Calculated properties

compound & symmetry & theory & bulk modulus [GPa] \\
\hline
CuHg$_{2}$Se$_{3}$ & Imm2, #44 & r²SCAN & 57 \\